Computed values

Task: estimate the HSE06 ΔSCF on r2SCAN+rVV10 geometries result for an N atom (bonded to 2 C and Zr, and to Al of the surface; one of 2 alike) of intact adsorbed ZrCp(NMe2)3 on bare α-Al2O3(0001) (coverage 0.73 per nm²) (remark: not checked against measurements; partly dissociated, with a bond stretched by over 18%; at best metastable, as a reacted form is lower).
Answer: N 1s core-level shift relative to N bonded to 2 C and Zr in gas-phase ZrCp(NMe2)3 0.47 eV

Task: estimate the r2SCAN ΔSCF on r2SCAN+rVV10 geometries result for an N atom (bonded to 2 C and Hf, and to Ga of the surface) of intact adsorbed HfCp(NMe2)3 on amorphous InGaZnO4 with 6.9 OH per nm² (coverage 0.86 per nm²) (remark: not checked against measurements; one small patch, and a learned potential made the glass; the surface is metastable, as it has a lower form).
Answer: N 1s core-level shift (CLS) from the N site with 2 C and one Hf as bonded neighbors in gas-phase Hf(C5H5)(NMe2)3 0.29 eV, N 1s XPS binding energy shift due to initial-state effects, relative to N attached to 2 C and Hf in HfCp(NMe2)3 precursor vapor 1.20 eV and N 1s XPS shift, final-state part (ref. N bonded to 2 C and 1 Hf in HfCp(NMe2)3 gas) -0.91 eV